{"formula": "Ge3N4", "sg": "P31c", "case": "neodymium-on-germanium substitution, Wyckoff position 6c at (0.08, 0.51, 0)", "xc": "r2SCAN with HSE06 band edges", "N_unpaired (excluding 4f, q = +3)": 0.00, "N_unpaired (excluding 4f, q = 0)": 1, "N_unpaired (excluding 4f, q = -1)": 0.00}
{"formula": "AlN", "case": "S_N–Hf_Al pair", "xc": "hybrid DFT (HSE06)", "(2+/+) defect level above the top of the valence band [eV]": 3.81, "(2+/+) defect level below the bottom of the conduction band [eV]": 1.79, "(+/0) defect level above the top of the valence band [eV]": 4.61, "(+/0) defect level below the bottom of the conduction band [eV]": 0.99}